* monoclinic HfO$_{2}$, interstitial Ti atom (Ti$_\text{i}$), total magnetic moment 0 μB for q = +4 and 1 μB for q = +3: HSE06 hybrid DFT (remark: the host also self-traps holes; such values missed their lab check) spectral width of the emission at T = 0 K (h⁺ capture, initial q = +3) 0.50 eV
* diamond cubic Si [Fd$\bar{3}$m, #227], H–O complex (H$_\text{i}$–O$_\text{i}$), total magnetic moment 0 μB for q = +1 and 1 μB for q = 0: HISS (remark: one charge is never the lowest (negative U); such values missed their lab check) photoluminescence linewidth at 0 K for recombination of a conduction-band electron with the defect in charge state +1 0.09 eV, spectral width of the emission at T = 0 K (h⁺ capture, initial q = 0) 0.18 eV
* 4H-SiC, P–vacancy complex (P$_\text{C}$–V$_\text{Si}$), C on h and Si on k, m = 1 μB at charge -2, m = 0 μB at charge -3, q = -3 in a metastable configuration: DD-r²SCAN (remark: the same atoms are lower as another defect; such values missed their lab check) spectral width of the emission at T = 0 K (h⁺ capture, initial q = -3) 0.33 eV